DFT results

HfSnS₃ (Pnma) | r2SCAN+rVV10 | binding energy Eb between chains: 396 meV/Å
NbOF₃ (I4) | r2SCAN+rVV10 | binding energy Eb between chains: 320 meV/Å